First-principles data

[LC-ωPBE-D3(BJ)/SMD//B3LYP-D4 with no outer waters] reaction [Ge(H2O)4]²⁺ + C6H5O7³⁻ ⇌ [Ge(C6H5O7)]⁻ + 4 H2O in aqueous solution, ligand, in any protonation state: citrate (remark: the same calculation in ωB97M-V/SMD missed its lab check; the method's mean absolute error on like measurements is 10.4 log units): decadic logarithm of the complexation constant at 25 °C = 46.6
[r2SCAN+rVV10] near-interfacial O vacancy in the Al2O3/In0.5Ga0.5As(001) heterostructure (As-terminated substrate), 1.8 Å into the amorphous Al2O3 from interface 1, the upper As-terminated (001) face of In0.5Ga0.5As against Al2O3, total charge 0, reaction: the O vacancy + H2 → 2 H on its cations (remark: one path at one site in one model; not checked against measurements): forward reaction barrier = 0.14 eV, reverse barrier = 1.87 eV, reaction energy, ΔE = -1.74 eV
[rev-vdW-DF2] clean Rh(111) surface, band of the antisymmetric deformation of CH3 bonded to two Rh (the lower in wavenumber of 2 such; one mode per cell) at the reacting site after the step AlMe3 → AlMe2* + Me*, in-plane cell area of 1.0 nm² (remark: not checked against measurements; the product may have lower forms): integrated IR absorption intensity per cell, polarised along the surface normal = 0.0 km/mol
[r2SCAN on r2SCAN+rVV10 geometries] bare (0001) β-Si3N4, surface Si atom (bonded to 3 N, and to Mo of the adsorbate; 0.1 Å below the adsorbate-free surface's top heavy atom) beside reacted Mo(CO)6 (split into C5MoO5 (on N and Si) and CO (on N and Si)), coverage 0.67 × 10¹⁴ cm⁻² (remark: the surface is metastable, as it has a lower form; other products may be lower): net Bader charge of the silicon atom in the ground state = 2.05 e, Bader atomic charge q(Si) in the core-hole final state, hole charge counted = 1.86 e
[DD-r2SCAN] cubic diamond (C), Sn–vacancy pair, μ_tot(q = 0) = 2 μB, μ_tot(q = -1) = 1 μB: ΔQ (0/-1) = 0.18 amu^½ Å, maximum atomic displacement between charge states 0 and -1 = 0.01 Å
[DD-r2SCAN] hexagonal La2O3, pair made of an O self-interstitial and a substitutional Ge impurity at the La site, ground-state configuration in each charge state (remark: not checked against measurements): lowest diagonal component of the elastic dipole tensor in its principal axes, for charge state -1 and a Fermi level at the valence band edge (positive if it swells the crystal) = -0.5 eV, middle eigenvalue of the elastic dipole tensor, charge state -1, EF at the valence band maximum (positive for lattice expansion) = 0.0 eV, largest principal value of the elastic dipole tensor in charge state -1 with the Fermi level at the VBM (positive for lattice expansion) = 8.4 eV
[r2SCAN+rVV10] α-cristobalite SiO2(101) surface with 4.9 single silanol groups per nm², band of the Hf-N stretch of N bonded to two C and Hf (mixed with the skeletal bend at N bonded to two C and Hf; the lower in wavenumber of 2 such; one mode per cell) at the reacting site after the step O-H* + HfCp(NMe2)3 → O-Hf(C5H5)(NMe2)2* + HNMe2, in-plane cell area of 1.6 nm² (remark: the product may have lower forms): average length of the stretching bonds = 2.104 Å, Cartesian harmonic force constant k coupling the two atoms along their bond = 12.1 eV/Å², contrib. of named motion to band = 38 %
[rev-vdW-DF2 with spin-orbit coupling] a bilayer of α-In2Se3-type In2S3 (fourfold side down) on α-In2Se3-type In2S3 (fourfold side up) in AcBbA BcCaB stacking, under a vertical pressure of 2 GPa, sites lettered from the bottom, anions in capitals (remark: not checked against measurements; a layer's own planes slip at some shifts, so it may keep its form only by symmetry): change in average atomic-site electrostatic potential from the bottom layer to the top layer = 16.2 mV